Calculations on the metal atom (of those within 4 Å) whose 1s level changes most at an O vacancy (charge +2) in non-crystalline InGaZnO4 formed by cooling at 3 kelvin per picosecond with LAK ΔSCF on r2SCAN geometries (remark: not checked against measurements; a learned potential made the glass; without the cell's charged background, about 0.2 eV higher per unit of positive charge; some sites aren't minima in HSE06; some sites include a lasting rearrangement of the glass) yield a site-averaged Ga 2p CLS (6 Ga sites, site BE minus mean Ga BE in the defect-free film) of 0.40 eV, a lowest Ga 2p chemical shift from the mean gallium binding energy in the defect-free film (6 sites where the atom is gallium) of -0.44 eV and an E_b(Ga 2p, highest of 6 Ga sites) − E_b(Ga 2p, defect-free film mean) of 0.91 eV.